## Pd3Al5 [Pmmm]
MS-PBEl results
heat of formation: -0.68 eV atom⁻¹

## NbCr3Al2C2 [P3m1]
r²SCAN results
heat of formation: -0.17 eV atom⁻¹

## Rb2NaCoH6 [P-3m1]
SevenNet-0 (machine-learned potential) results
heat of formation: -0.21 eV atom⁻¹

## Ga4Te2SeS [R3m]
LDA results
heat of formation: -0.41 eV atom⁻¹